Compound & System & Functional & Remark & Defect formation energy with E_F at the electrode's Fermi level, referenced to bulk fcc Al and hcp Hf [eV] \\
\hline
Al on Hf's site in a stack of monoclinic HfO2(010) between TiN(001) electrodes with 7.5 more O per nm² & N = 9.4×10¹³ cm⁻², m-HfO2 site coordinated to 7 O, 5.8 Å from the electrode's outermost plane at interface 1 & HSE06 hybrid DFT & one site in one model; far spins add noise; a hybrid's energy for a metal is a doubtful reference; not checked against measurements & 1.97 \\